Crystal	Symmetry	Functional	Result
Ge$_{2}$O$_{7}$ScY	C2, #5	GGA-PBEsol	polycrystalline shear modulus in the Voigt-Reuss-Hill approximation 39.32 GPa; VRH Young's modulus 107.2 GPa; VRH Poisson's ratio 0.364; aggregate compressional wave velocity V$_{P}$ 6.363 km s⁻¹; transverse elastic wave velocity in the polycrystal 2.946 km s⁻¹
ordered Ta$_{0.5}$Nb$_{1.5}$CAs	P3m1, #156	PET-OMat-S (machine-learned potential)	polycrystalline shear modulus in the Voigt-Reuss-Hill approximation 126.9 GPa; VRH Young's modulus 314.8 GPa; elastic stiffness coefficient c$_{11}$ 325.8 GPa; elastic stiffness coefficient c$_{12}$ 109.7 GPa; elastic stiffness coefficient c$_{13}$ 141.1 GPa; elastic stiffness coefficient c$_{33}$ 403.3 GPa